Crystal; Symmetry; Case; Method; Remark; Result
cubic zirconium palladium antimonide (Zr6PdSb); Pm-3; -; DFT-PBEsol; -; volume per atom 20.5 A^3/atom
orthorhombic Cd2Be3S3Se2; Imm2; -; DFT-HSE06; -; ΔEf -0.87 eV per atom
trigonal rubidium lanthanum silver iodide (Rb2LaAgI6); P-3m1; -; PET-MAD-S 1.6 (machine-learned potential); -; volume per atom 43.9 A^3/atom
hexagonal Cd3STe2; P6_3mc; -; DFT-r2SCAN; -; "lowest zone-centre optic mode frequency (negative when imaginary) 18.94 cm⁻¹; lattice thermal conductivity at room temperature, averaged over x, y and z 3.398 W m⁻¹ K⁻¹; phonon thermal conductivity perpendicular to the c-axis at room temperature 3.633 W m⁻¹ K⁻¹; lattice contribution to the c-axis thermal conductivity at room temperature 2.930 W m⁻¹ K⁻¹; average lattice thermal conductivity of the isotopically pure crystal at room temperature 3.436 W m⁻¹ K⁻¹"
tetragonal hafnium selenide (Hf3Se2); I4/mmm; ε = +1.5% along [110], all other strain components zero; HSE06+D3(BJ); -; "average DOS within approximately ±0.2 eV of the Fermi level 0.263 states/eV per atom; strain-induced change in total energy 4.555 meV atom⁻¹; longitudinal stress in uniaxial tension (+) or compression (−) 4.775 GPa"
hexagonal strontium silver antimonide (SrAgSb); P6_3mc; with the lattice vectors of CaAgSb; DFT-HSE06; -; computed minimum direct band gap 1.098 eV
rhombohedral LiMgTeI; R3m; -; DFT (LDA); without LO-TO splitting; highest phonon wavenumber at q = 0 (without LO–TO splitting) 358 cm⁻¹
tetragonal intermetallic Hf3Ni2Ga; P4/mmm; -; DFT-HSE06; -; lowest zone-centre optic mode frequency (negative when imaginary) 27.50 cm⁻¹